Formula & Space group & Case & Theory & Remark & Result \\
\hline
amorphous phase of In-Ga-Zn-O with 1:3:6 cation stoichiometry & - & O atom (bonded to 1 In, 1 Ga and 2 Zn; 3.75 Å from the defect) at interstitial H (charge -1; as a hydroxyl; nearest metals Ga at 2.4 Å, Zn at 2.5 Å, Zn at 2.6 Å, Zn at 2.7 Å and Ga at 2.9 Å) & r2SCAN & such values missed their lab check; a learned potential made the glass; metals trap two of the electrons, and in HSE06 such forms are almost never as stable as charge +1; includes a lasting rearrangement of the glass & quadrupole coupling C_Q of ¹⁷O 2.16 MHz; field-gradient asymmetry η 0.71 \\
CF2 adsorbed on fluorinated monoclinic ZrO2(-111), with 18.0 F per nm² & - & coverage 0.75 per nm², intact & r²SCAN+rVV10 & the surface is metastable, as it has a lower form & deformation energy of the surface 0.29 eV; deformation energy of the adsorbate 0.06 eV; interaction energy of the deformed adsorbate and surface -1.33 eV; nonlocal dispersion term of the adsorption energy -0.23 eV; zero-point energy change on adsorption 0.09 eV; highest harmonic wavenumber of the adsorbate 1322 cm-1 \\
Mn at the bcc Mo Σ19(116)[1-10] STGB & - & substitutional at Mo site, 1.63 solute atoms/nm² & PBEsol & the functionals differ on the solute's moment & magnetic moment of the Mn solute 0.00 μB \\
reaction Ru(acac)3(g) + 3/2 CH3OH(g) → Ru(s) + 6 C2H4(g) + 3 CO2(g) + 3/2 HCHO(g) & - & acac: acetylacetonate & r²SCAN+rVV10//rev-vdW-DF2 & this method missed its lab check, putting depositions too far uphill & electronic reaction energy 5.75 eV; reaction free energy with each gas at 1 bar (200 °C) -0.81 eV; reaction free energy with each gas at 1 bar (300 °C) -2.03 eV; reaction free energy with each gas at 1 bar (400 °C) -3.23 eV \\
sigma-5 (210)[001] symmetric tilt grain boundary in fcc Rh with Al impurity & - & solute replacing Rh at 1.8 Å from the GB plane, coverage of 1 atom per 0.81 nm² & r2SCAN & this method missed its lab check & segregation energy from a substitutional site in bulk Rh (negative if bound) 0.04 eV \\
gas-phase dissociation Rh(hfac)(C2H4)2 → Rh(C2H4)2 + hfac & - & hfac: hexafluoroacetylacetonato & B2GP-PLYP-D3(BJ)//ωB97X-D3(BJ) & not checked against measurements & bond dissociation energy at 0 K 4.39 eV \\
an interstitial N2 molecule in amorphous Ga-Zn oxide (Ga:Zn = 2:1) & - & at a site beside a void where it rests at charge 0 as an N2 molecule, with N bonded to no metal, and N bonded to Zn at 2.20 Å, Fermi level at the conduction band minimum, against N2 gas & DD-PBE0 & a learned potential made the glass; not checked against measurements; without dispersion; one site in one model & formation energy (charge 0) 1.29 eV \\
a free-standing (101) film of 4 cation layers cut from polar orthorhombic (Pca21) HfO2 & - & polar axis c, bare & r²SCAN+rVV10 & not checked against measurements & spacing between cation layers 1 and 2 (counted from the polarization's positive face) 1.323 Å; spacing between cation layers 2 and 3 (counted from the polarization's positive face) 2.119 Å; spacing between cation layers 3 and 4 (counted from the polarization's positive face) 1.531 Å \\
diamond (C) & - & substitutional fluorine dopant, most stable configuration of each charge state & HSE06 & - & lowest principal value of the elastic dipole (positive if it expands the crystal) (charge 0) 17.4 eV; middle principal value of the elastic dipole (positive if it expands the crystal) (charge 0) 17.4 eV; highest principal value of the elastic dipole (positive if it expands the crystal) (charge 0) 26.1 eV \\
Heusler ScCu2In & Fm-3m & averaged over orientations, single crystal with fully diffuse surfaces & RPBE + a Boltzmann size-effect model & not checked against measurements; its bulk resistivity comes from a calculation that missed its lab check & square-wire resistivity at 295 K (5 nm wide) 43.6 μΩ cm; square-wire resistivity at 295 K (10 nm wide) 29.4 μΩ cm; square-wire resistivity at 295 K (20 nm wide) 22.2 μΩ cm; square-wire resistivity at 295 K (50 nm wide) 18.1 μΩ cm \\
SiO$_2$(C$_6$H$_4$NO$_2$)(OH)²⁻ ion in water solution & - & tetrahedral, singlet, ligand bound by 1 ring N; ligand, in any protonation state: picolinate & B3LYP-D4/C-PCM with 12 explicit outer waters & - & mean bond length from Si to the ligand's ring N 1.924 Å; mean bond length from Si to oxo 1.585 Å; mean bond length from Si to hydroxide 1.650 Å; number of hydrogen bonds donated to the outer waters 1; number of hydrogen bonds accepted from the outer waters 10 \\
diamond-cubic Ge & - & silicon interstitial, neutral, defect concentration 1 × 10²⁰ cm⁻³ & r²SCAN + T-matrix and Boltzmann transport & this method missed its lab check & mean phonon-defect scattering rate (0.5 THz) 0.11 ns⁻¹; mean phonon-defect scattering rate (1 THz) 3.2 ns⁻¹; mean phonon-defect scattering rate (1.5 THz) 85 ns⁻¹; mean phonon-defect scattering rate (2 THz) 100 ns⁻¹; mean phonon-defect scattering rate (3 THz) 86 ns⁻¹; mean phonon-defect scattering rate (4 THz) 65 ns⁻¹ \\
bond cleavage in Ta(NH)Br$_5$* yielding Ta(NH)Br$_4$* + Br* on ε-TaN(10-11) terminated by N atoms & - & - & optB88-vdW//rev-vdW-DF2 & this method puts whole depositions too far uphill & reaction energy (each species adsorbed separately) -2.86 eV \\
amorphous phase of In-Ga-Zn-O with 10:1:1 cation stoichiometry & - & O atom (neighbours Ga at 1.86 Å (which has 4 O), In at 2.15 Å (6 O), In at 2.20 Å (6 O), In at 2.32 Å (7 O)), defect-free quenched configuration #1, spectral broadening 1 eV, measured ZnO peak used as the energy calibration standard & r²SCAN with a full core hole & such values missed their lab check; a learned potential made the glass & onset of the O K-edge absorption (where the cross-section reaches 0.25 Mb) 532.20 eV; centroid of the O K-edge absorption (over 528 to 548 eV) 538.60 eV; peak energy of the O K-edge absorption (1st of 2 peaks) 533.7 eV; peak energy of the O K-edge absorption (2nd of 2 peaks) 538.5 eV \\
Si-N cleavage reaction in the SiN_x wet etch by aqueous H$_3$PO$_4$ (model cluster Si(NH$_2$)$_2$(OH)-N(SiH$_3$)$_2$) & - & 3 additional explicit water molecules, 1 M etchant, associative mechanism & r²SCAN-D4/SMD//B3LYP-D4 & this method missed its lab check & Gibbs energy of the product complex relative to the separated reactants (25 °C) -37.3 kJ/mol \\
surface reaction Co(CH$_2$CHCH$_2$)* + H* = Co* + CH$_3$CHCH$_2$* on the (0001) facet of Co & - & - & rev-vdW-DF2 & this method missed its lab check & activation barrier from the separately adsorbed reactants 1.07 eV \\
α-cristobalite SiO2(101) with 4.9 single silanols per nm² & - & etch step (*O)3SiF + CHF3(g) → (*O)2SiF2 + *OCHF2 (CHF3 breaking the Si-O back bond), 1.63 nm² cell & transition-state theory on rev-vdW-DF2//r²SCAN+rVV10 & r2SCAN+rVV10 missed its lab check on barriers & log10 of the rate of crossing the barrier in s⁻¹ (from the gas at 1 Torr, per free site, 25 °C) -39.4; log10 of the rate of crossing the barrier in s⁻¹ (from the gas at 1 Torr, per free site, 250 °C) -21.8; log10 of the rate of crossing the barrier in s⁻¹ (from the gas at 1 Torr, per free site, 600 °C) -12.2; log10 of the rate constant of crossing the barrier in s⁻¹ (from the adsorbed state, 25 °C) -33.5; log10 of the rate constant of crossing the barrier in s⁻¹ (from the adsorbed state, 250 °C) -14.0; log10 of the rate constant of crossing the barrier in s⁻¹ (from the adsorbed state, 600 °C) -3.6 \\
a-In-Ga-Zn-O (In:Ga:Zn = 1:2:1) containing an O_i defect & - & site geometry at q = 0: peroxide, O(1)–Zn 2.03 Å, O(1)–In 2.17 Å, O(2)–In 2.18, 2.25, 2.52 Å & DD-PBE0 & a learned potential made the glass; not checked against measurements, and a related check on crystals missed; one site in one model & transition level below conduction band (0/-2) 1.90 eV; transition level above valence band (0/-2) 1.90 eV \\
Si(100)-(2×1), with one H on each dimer atom & - & band of the wag of CH2 bonded to C and Si (mixed with the rock of CH3 bonded to C; one mode per cell) at the reacting site after the step Si-H* + Si(nPr)Cl3 → Si-Si(nPr)Cl2* + HCl, 1.2 nm² cell & PBEsol & the product may have lower forms & harmonic wavenumber 1155 cm-1 \\
Ir(111) with one fcc-bound O atom per four top-layer Ir atoms (2×2 periodicity) & - & surface Ir atom (bonded to O and 9 Ir, and to O of the adsorbate; 1.2 Å below the adsorbate-free surface's top heavy atom; one of 4 alike) beside reacted O3 (split into O2 (on Ir) and O (on Ir)), coverage 0.98 × 10¹⁴ cm⁻² & RPBE ΔSCF on r²SCAN+rVV10 geometries & other products may be lower & core-level Ir 4f7/2 binding energy (from the Fermi level, calibrated to one measured line) 61.00 eV; core-level Ir 4f7/2 binding-energy shift (relative to the substrate's own line) 0.19 eV \\
fluorinated anatase TiO2(101), with 5.2 terminal F and 5.2 bridging F per nm² & - & etch step *TiF2 + *O + HF(g) + HF(g) → *TiF2-F + *O-H + HF(g) (HF splitting its H-F bond over TiF2 and O, with a second HF as the proton's relay), 1.16 nm² surface cell & r²SCAN+rVV10 & - & highest occupied level of the slab (before the step, relative to vacuum) -9.69 eV; lowest unoccupied level of the slab (before the step, relative to vacuum) -6.76 eV; change in the cell's outward dipole (at the transition state, from the surface before the step) 0.02 e Å \\
CO on AlN(0001) terminated by a 3:1 mix of NH$_2$ and NH$_3$ on the top Al atoms & - & molecular adsorption, coverage 1.00 nm⁻² & r²SCAN+rVV10 & the slab has an unscreened polarization field & shortest nonbonded distance from adsorbate C to surface N 3.09 Å; largest change in C-O bond length on adsorption 0.001 Å \\
4H-SiC & P63mc & P on Si's site, on the 2a site with 4 C neighbours at a mean 1.88 Å, with the pure elements as reservoirs & HSE06 & not checked against measurements & formation energy with Fermi level in mid gap 0.83 eV; most stable charge with Fermi level in mid gap 1 e; formation energy with Fermi level at valence band top (charge +1) -0.74 eV \\
gas-phase silyl group transfer between TiF$_4$ and SiHCl$_3$ producing Ti(SiCl$_3$)F$_3$ and HF & - & - & PW6B95-D3(BJ)//ωB97X-D3(BJ) & not checked against measurements & reaction enthalpy at 298 K 186.7 kJ/mol \\